DFT results

According to DFT (r2SCAN), an H atom (neighbours Zn at 1.57 Å (which has 3 O); nearest O at 2.65 and 2.70 Å) with the most spin in its sphere at interstitial H (charge 0; as H on metal; nearest metals Zn at 1.6 Å, Ga at 3.5 Å, Ga at 4.1 Å, Ga at 4.2 Å and In at 4.4 Å) in amorphous InGaZnO4 of low density (4.75 g/cm³) (remark: a learned potential made the glass; this form is never the stable one in HSE06) has an isotropic ¹H hyperfine coupling of 663 MHz, a principal ¹H hyperfine value (smallest in size) of 660 MHz, a principal ¹H hyperfine value (middle in size) of 662 MHz and a principal ¹H hyperfine value (largest in size) of 666 MHz.
At the LAK on r2SCAN geometries level, an H atom (neighbours In at 1.79 Å (which has 4 O), In at 2.29 Å (3 O); nearest O at 2.71 and 2.71 Å) at an O vacancy holding one H (charge 0; as H on metal; the missing O was bonded to 4 In; nearest metals In at 2.1 Å, In at 2.1 Å, In at 2.6 Å, In at 2.6 Å and In at 2.9 Å) in a-InGaZnO (In:Ga:Zn = 3:1:1) (remark: not checked against measurements; a learned potential made the glass; it may ionize in a larger cell; this form is never the stable one in HSE06) shows an isotropic ¹H hyperfine coupling of 22.8 MHz, a principal ¹H hyperfine value (smallest in size) of 17.6 MHz, a principal ¹H hyperfine value (middle in size) of 18.2 MHz and a principal ¹H hyperfine value (largest in size) of 32.6 MHz.
According to DFT (r2SCAN), an H atom (neighbours Zn at 1.79 Å (which has 5 O); nearest O at 2.39 and 2.60 Å) with the most spin in its sphere at interstitial H (charge 0; as H on metal; nearest metals Zn at 1.8 Å, Ga at 2.8 Å, Zn at 2.9 Å, Zn at 3.0 Å and Zn at 3.2 Å) in a-InGaZnO (In:Ga:Zn = 1:3:6) (remark: a learned potential made the glass; the structure isn't a minimum in HSE06; this form is never the stable one in HSE06) has an isotropic ¹H hyperfine coupling of 1142 MHz, a principal ¹H hyperfine value (smallest in size) of 1140 MHz, a principal ¹H hyperfine value (middle in size) of 1142 MHz and a principal ¹H hyperfine value (largest in size) of 1145 MHz.
According to LAK on r2SCAN geometries, an H that isn't a hydroxyl's at interstitial H (charge 0; with a neutral H atom or a hole on O) in amorphous GaZnO_x (Ga/Zn = 2/1) (remark: a learned potential made the glass; such forms are almost never the stable ones; some sites aren't minima in HSE06) has an isotropic ¹H hyperfine coupling (mean over 4 sites) of 799 MHz, an isotropic ¹H hyperfine coupling (lowest of 4 sites) of 424 MHz, an isotropic ¹H hyperfine coupling (highest of 4 sites) of 953 MHz and a scatter (1σ) of the isotropic ¹H hyperfine coupling (over 4 sites) of 252 MHz.
According to HSE06 on r2SCAN geometries, an H atom (neighbours Zn at 1.75 Å (which has 4 O), In at 2.23 Å (5 O); nearest O at 2.20 and 2.45 Å) with the most spin in its sphere at interstitial H (charge 0; as H on metal; nearest metals Zn at 1.7 Å, In at 2.2 Å, In at 2.8 Å, In at 3.0 Å and Ga at 3.2 Å) in a-InGaZnO (In:Ga:Zn = 10:1:1) (remark: a learned potential made the glass; the structure isn't a minimum in HSE06; this form is never the stable one in HSE06) has an isotropic ¹H hyperfine coupling of 885 MHz, a principal ¹H hyperfine value (smallest in size) of 882 MHz, a principal ¹H hyperfine value (middle in size) of 883 MHz and a principal ¹H hyperfine value (largest in size) of 889 MHz.
At the DFT (r2SCAN) level, an H that isn't a hydroxyl's at an O vacancy holding one H (charge 0; with one electron trapped on metals) in a-InGaZnO (In:Ga:Zn = 2:3:1) (remark: not checked against measurements; a learned potential made the glass; such forms are almost never the stable ones; some sites may ionize in a larger cell) shows an isotropic ¹H hyperfine coupling (mean over 8 sites) of 90 MHz, an isotropic ¹H hyperfine coupling (lowest of 8 sites) of 5 MHz, an isotropic ¹H hyperfine coupling (highest of 8 sites) of 297 MHz and a scatter (1σ) of the isotropic ¹H hyperfine coupling (over 8 sites) of 106 MHz.
At the HSE06 on r2SCAN geometries level, an H atom (neighbours Zn at 1.73 Å (which has 4 O), Zn at 1.76 Å (4 O); nearest O at 2.44 and 2.47 Å) at interstitial H (charge 0; as H on metal; nearest metals Zn at 1.7 Å, Zn at 1.8 Å, Zn at 2.9 Å, Zn at 3.2 Å and Zn at 3.2 Å) in amorphous InZnO_x (In/Zn = 1/5) (remark: a learned potential made the glass; this form is never the stable one in HSE06) shows an isotropic ¹H hyperfine coupling of 718 MHz, a principal ¹H hyperfine value (smallest in size) of 717 MHz, a principal ¹H hyperfine value (middle in size) of 718 MHz and a principal ¹H hyperfine value (largest in size) of 719 MHz.
At the LAK on r2SCAN geometries level, an H atom (neighbours Zn at 1.64 Å (which has 3 O), In at 2.10 Å (4 O); nearest O at 2.50 and 2.54 Å) with the most spin in its sphere at an O vacancy holding two H (charge +1; as two H on metals; the missing O was bonded to 1 In and 3 Zn; nearest metals Zn at 1.7 Å, In at 1.9 Å, Zn at 2.2 Å, Zn at 2.7 Å and In at 3.2 Å) in amorphous InZnO_x (In/Zn = 1/2) (remark: a learned potential made the glass; this form is never the stable one in HSE06) shows an isotropic ¹H hyperfine coupling of 497 MHz, a principal ¹H hyperfine value (smallest in size) of 496 MHz, a principal ¹H hyperfine value (middle in size) of 497 MHz and a principal ¹H hyperfine value (largest in size) of 497 MHz.
At the HSE06 on r2SCAN geometries level, an H atom (neighbours Ga at 1.66 Å (which has 3 O), Zn at 1.70 Å (3 O); nearest O at 2.67 and 2.81 Å) at an O vacancy holding one H (charge 0; as H on metal; the missing O was bonded to 1 Ga and 2 Zn; nearest metals Ga at 1.8 Å, Zn at 2.1 Å, Zn at 2.7 Å, Zn at 2.8 Å and Zn at 3.7 Å) in a-InGaZnO (In:Ga:Zn = 1:1:2) (remark: not checked against measurements; a learned potential made the glass; it may ionize in a larger cell; this form is never the stable one in HSE06) shows an isotropic ¹H hyperfine coupling of 12.8 MHz, a principal ¹H hyperfine value (smallest in size) of 11.1 MHz, a principal ¹H hyperfine value (middle in size) of 11.3 MHz and a principal ¹H hyperfine value (largest in size) of 16.2 MHz.
According to DFT (r2SCAN), an H atom (neighbours Ga at 1.64 Å (which has 3 O), Ga at 2.05 Å (3 O); nearest O at 2.56 and 2.73 Å) at an O vacancy holding one H (charge 0; as H on metal; the missing O was bonded to 3 Ga; nearest metals Ga at 1.8 Å, Ga at 2.2 Å, Ga at 2.2 Å, Ga at 3.0 Å and Ga at 3.2 Å) in non-crystalline Ga₂O₃ (remark: not checked against measurements; a learned potential made the glass; this form is never the stable one in HSE06) has an isotropic ¹H hyperfine coupling of -2 MHz, a principal ¹H hyperfine value (smallest in size) of -17.2 MHz, a principal ¹H hyperfine value (middle in size) of -18.1 MHz and a principal ¹H hyperfine value (largest in size) of 29.3 MHz.
At the DFT (r2SCAN) level, an H atom (neighbours In at 1.95 Å (which has 4 O), In at 2.03 Å (6 O); nearest O at 2.60 and 2.66 Å) at an O vacancy holding one H (charge 0; as H on metal; the missing O was bonded to 3 In and 1 Zn; nearest metals In at 1.8 Å, Zn at 2.1 Å, In at 2.2 Å, In at 2.4 Å and Ga at 3.3 Å) in amorphous In-Ga-Zn oxide (In:Ga:Zn = 2:1:1) (remark: not checked against measurements; a learned potential made the glass; it may ionize in a larger cell; this form is never the stable one in HSE06) shows an isotropic ¹H hyperfine coupling of 238 MHz, a principal ¹H hyperfine value (smallest in size) of 237 MHz, a principal ¹H hyperfine value (middle in size) of 238 MHz and a principal ¹H hyperfine value (largest in size) of 241 MHz.
At the DFT (r2SCAN) level, an H atom (neighbours Zn at 1.78 Å (which has 4 O), Ga at 2.19 Å (5 O); nearest O at 2.11 and 2.59 Å) with the most spin in its sphere at interstitial H (charge 0; as H on metal; nearest metals Zn at 1.8 Å, Ga at 2.2 Å, In at 3.2 Å, In at 3.3 Å and Ga at 3.3 Å) in a-InGaZnO (In:Ga:Zn = 1:2:1) (remark: a learned potential made the glass; the structure isn't a minimum in HSE06; this form is never the stable one in HSE06) shows an isotropic ¹H hyperfine coupling of 984 MHz, a principal ¹H hyperfine value (smallest in size) of 981 MHz, a principal ¹H hyperfine value (middle in size) of 986 MHz and a principal ¹H hyperfine value (largest in size) of 986 MHz.
According to HSE06 on r2SCAN geometries, an H that isn't a hydroxyl's at an O vacancy holding one H (charge 0; with one electron trapped on metals) in amorphous GaZnO_x (Ga/Zn = 1/5) (remark: not checked against measurements; a learned potential made the glass; such forms are almost never the stable ones; some sites may ionize in a larger cell; some sites aren't minima in HSE06) has an isotropic ¹H hyperfine coupling (mean over 11 sites) of 50 MHz, an isotropic ¹H hyperfine coupling (lowest of 11 sites) of 4 MHz, an isotropic ¹H hyperfine coupling (highest of 11 sites) of 205 MHz and a scatter (1σ) of the isotropic ¹H hyperfine coupling (over 11 sites) of 58 MHz.
According to LAK on r2SCAN geometries, an H atom (nearest O at 0.990 and 2.41 Å; its O has Ga at 1.96 Å (which has 5 O), In at 2.18 Å (6 O), Zn at 2.29 Å (5 O)) at an O vacancy holding two H (charge +1; as one H on metal and a hydroxyl; the missing O was bonded to 2 Ga and 2 Zn; nearest metals Zn at 1.7 Å, Ga at 1.9 Å, Ga at 2.3 Å, Zn at 2.5 Å and Ga at 3.4 Å) in amorphous In-Ga-Zn oxide (In:Ga:Zn = 1:3:2) (remark: not checked against measurements; a learned potential made the glass; it may ionize in a larger cell; this form is never the stable one in HSE06) has an isotropic ¹H hyperfine coupling of -22.7 MHz, a principal ¹H hyperfine value (smallest in size) of 26.2 MHz, a principal ¹H hyperfine value (middle in size) of -44.4 MHz and a principal ¹H hyperfine value (largest in size) of -50.0 MHz.
According to LAK on r2SCAN geometries, an H atom (neighbours Ga at 1.55 Å (which has 3 O); nearest O at 2.74 and 2.85 Å) at an O vacancy holding one H (charge 0; as H on metal; the missing O was bonded to 2 Ga and 2 Zn; nearest metals Ga at 1.8 Å, Zn at 2.6 Å, Zn at 2.8 Å, Zn at 3.3 Å and Ga at 3.4 Å) in amorphous GaZnO_x (Ga/Zn = 1/2) (remark: not checked against measurements; a learned potential made the glass; this form is never the stable one in HSE06) has an isotropic ¹H hyperfine coupling of 6.5 MHz, a principal ¹H hyperfine value (smallest in size) of 4.7 MHz, a principal ¹H hyperfine value (middle in size) of 5.3 MHz and a principal ¹H hyperfine value (largest in size) of 9.5 MHz.
At the HSE06 on r2SCAN geometries level, an H atom (neighbours Zn at 1.68 Å (which has 5 O); nearest O at 2.38 and 2.49 Å) with the most spin in its sphere at interstitial H (charge 0; as H on metal; nearest metals Zn at 1.7 Å, Zn at 2.4 Å, Ga at 2.6 Å, Zn at 2.9 Å and Ga at 3.0 Å) in amorphous GaZnO_x (Ga/Zn = 1/1) (remark: a learned potential made the glass; this form is never the stable one in HSE06) shows an isotropic ¹H hyperfine coupling of 1001 MHz, a principal ¹H hyperfine value (smallest in size) of 999 MHz, a principal ¹H hyperfine value (middle in size) of 1001 MHz and a principal ¹H hyperfine value (largest in size) of 1003 MHz.
According to HSE06 on r2SCAN geometries, an H atom (neighbours Zn at 1.78 Å (which has 4 O), Zn at 1.79 Å (3 O); nearest O at 2.38 and 2.42 Å) with the most spin in its sphere at interstitial H (charge 0; as H on metal; nearest metals Zn at 1.8 Å, Zn at 1.8 Å, Ga at 3.1 Å, In at 3.1 Å and Zn at 3.2 Å) in a-InGaZnO (In:Ga:Zn = 1:1:4) (remark: a learned potential made the glass; the structure isn't a minimum in HSE06; this form is never the stable one in HSE06) has an isotropic ¹H hyperfine coupling of 789 MHz, a principal ¹H hyperfine value (smallest in size) of 786 MHz, a principal ¹H hyperfine value (middle in size) of 789 MHz and a principal ¹H hyperfine value (largest in size) of 791 MHz.
At the LAK on r2SCAN geometries level, an H atom (neighbours Ga at 1.66 Å (which has 4 O), Ga at 1.77 Å (4 O); nearest O at 2.62 and 2.66 Å) at an O vacancy holding one H (charge 0; as H on metal; the missing O was bonded to 3 Ga; nearest metals Ga at 1.8 Å, Ga at 1.8 Å, Ga at 2.4 Å, Ga at 3.4 Å and Ga at 3.5 Å) in amorphous In-Ga oxide (In:Ga = 1:5) (remark: not checked against measurements; a learned potential made the glass; this form is never the stable one in HSE06) shows an isotropic ¹H hyperfine coupling of 5.7 MHz, a principal ¹H hyperfine value (smallest in size) of 4.6 MHz, a principal ¹H hyperfine value (middle in size) of 5.1 MHz and a principal ¹H hyperfine value (largest in size) of 7.4 MHz.
According to HSE06 on r2SCAN geometries, an H atom (neighbours Zn at 1.70 Å (which has 2 O), Zn at 1.71 Å (3 O); nearest O at 2.91 and 2.93 Å) at an O vacancy holding two H (charge +1; as two H on metals; the missing O was bonded to 4 Zn; nearest metals Zn at 1.7 Å, Zn at 2.0 Å, Zn at 2.5 Å, Zn at 3.2 Å and Zn at 3.5 Å) in amorphous InZnO_x (In/Zn = 1/3) (remark: a learned potential made the glass; the structure isn't a minimum in HSE06; this form is never the stable one in HSE06) has an isotropic ¹H hyperfine coupling of 31.6 MHz, a principal ¹H hyperfine value (smallest in size) of 29.1 MHz, a principal ¹H hyperfine value (middle in size) of 31.3 MHz and a principal ¹H hyperfine value (largest in size) of 34.5 MHz.
At the HSE06 on r2SCAN geometries level, an H atom (neighbours Zn at 1.70 Å (which has 5 O), In at 2.07 Å (4 O), In at 2.43 Å (5 O); nearest O at 2.40 and 2.41 Å) with the most spin in its sphere at interstitial H (charge 0; as H on metal; nearest metals Zn at 1.7 Å, In at 2.1 Å, In at 2.4 Å, In at 3.0 Å and In at 3.3 Å) in amorphous InZnO_x (In/Zn = 1/1) (remark: a learned potential made the glass; the structure isn't a minimum in HSE06; this form is never the stable one in HSE06) shows an isotropic ¹H hyperfine coupling of 734 MHz, a principal ¹H hyperfine value (smallest in size) of 730 MHz, a principal ¹H hyperfine value (middle in size) of 735 MHz and a principal ¹H hyperfine value (largest in size) of 738 MHz.
At the LAK on r2SCAN geometries level, an H atom (neighbours Ga at 1.67 Å (which has 4 O), In at 2.04 Å (5 O); nearest O at 2.48 and 2.49 Å) at an O vacancy holding one H (charge 0; as H on metal; the missing O was bonded to 3 In and 1 Ga; nearest metals Ga at 1.8 Å, In at 2.2 Å, In at 2.4 Å, In at 2.8 Å and Ga at 3.0 Å) in amorphous InGaO_x (In/Ga = 1/2) (remark: not checked against measurements; a learned potential made the glass; this form is never the stable one in HSE06) shows an isotropic ¹H hyperfine coupling of 23.5 MHz, a principal ¹H hyperfine value (smallest in size) of 21.2 MHz, a principal ¹H hyperfine value (middle in size) of 21.7 MHz and a principal ¹H hyperfine value (largest in size) of 27.5 MHz.
According to DFT (r2SCAN), an H atom (neighbours In at 1.89 Å (which has 4 O), In at 1.91 Å (5 O); nearest O at 2.33 and 2.35 Å) at an O vacancy holding one H (charge 0; as H on metal; the missing O was bonded to 3 In and 1 Ga; nearest metals Zn at 1.7 Å, Ga at 1.8 Å, In at 2.5 Å, Zn at 2.9 Å and Zn at 3.5 Å) in a-InGaZnO (In:Ga:Zn = 3:1:2) (remark: not checked against measurements; a learned potential made the glass; this form is never the stable one in HSE06) has an isotropic ¹H hyperfine coupling of 30.7 MHz, a principal ¹H hyperfine value (smallest in size) of 30.1 MHz, a principal ¹H hyperfine value (middle in size) of 30.2 MHz and a principal ¹H hyperfine value (largest in size) of 31.9 MHz.
At the LAK on r2SCAN geometries level, an H atom (neighbours Ga at 1.59 Å (which has 4 O); nearest O at 2.53 and 2.57 Å) at an O vacancy holding one H (charge 0; as H on metal; the missing O was bonded to 3 Ga; nearest metals Ga at 1.6 Å, Ga at 1.7 Å, Ga at 1.9 Å, Zn at 3.2 Å and Ga at 3.3 Å) in amorphous GaZnO_x (Ga/Zn = 5/1) (remark: not checked against measurements; a learned potential made the glass; this form is never the stable one in HSE06) shows an isotropic ¹H hyperfine coupling of 14.8 MHz, a principal ¹H hyperfine value (smallest in size) of 12.7 MHz, a principal ¹H hyperfine value (middle in size) of 12.7 MHz and a principal ¹H hyperfine value (largest in size) of 19.1 MHz.
According to LAK on r2SCAN geometries, an H atom (neighbours Ga at 1.78 Å (which has 4 O); nearest O at 1.94 and 2.50 Å) at interstitial H (charge 0; as H on metal; nearest metals Ga at 1.8 Å, Zn at 2.6 Å, Zn at 2.7 Å, Ga at 2.7 Å and In at 3.1 Å) in a-InGaZnO (In:Ga:Zn = 5:1:6) (remark: a learned potential made the glass; this form is never the stable one in HSE06) has an isotropic ¹H hyperfine coupling of 899 MHz, a principal ¹H hyperfine value (smallest in size) of 891 MHz, a principal ¹H hyperfine value (middle in size) of 899 MHz and a principal ¹H hyperfine value (largest in size) of 906 MHz.